Calculated properties

Within r2SCAN+rVV10, TiNbCo6 (P4/mmm) (remark: doubtful) is found to have a volume of 11.9 Å³ per atom.